Within SevenNet-l3i5 (machine-learned potential), BiAl5As2Se3 [Pmm2] is found to have a bulk modulus K of 37 GPa.
Within DFT-PBEsol, AlCa<sub>3</sub>O<sub>4</sub>F [I4/mcm] is found to have a bulk modulus K of 111 GPa.